transition-state theory on HSE06-D3(BJ)//r2SCAN+rVV10 (no better than guessing on published processes) run on clean Ge(100)-p(2×2) with buckled dimers vs. amorphous SiO₂ with 4.1 OH/nm², initial uptake of methylsilane with no inhibitor, 10 Pa precursor partial pressure (remark: r2SCAN+rVV10 missed its lab check on sticking probabilities; first steps on ideal surfaces, not a film's selectivity; one patch of a glass that a learned potential made; the slab has a lower form; this approach missed its lab check on selectivity) finished: log10 of the uptake-rate selectivity for bare Ge over SiO₂ at 400 °C = 7.4